r²SCAN+rVV10 run on Pt(111) on zircon-type ZrSiO4(101) (remark: this method failed a lab check: a work of adhesion's change between two substrates) finished: W_sep = 1.14 J m⁻², Wad (capped at 2γ_metal) = 1.14 J m⁻², contact angle = 117 °
r²SCAN+rVV10 with HSE06 band edges run on Ag3AsS4(110) (Pmn2_1)/HfO2(10-1) (P2_1/c) heterointerface finished: valence band discontinuity ΔEv (positive if higher in Ag3AsS4) = 1.50 eV, conduction band discontinuity ΔEc (positive if higher in Ag3AsS4) = -2.58 eV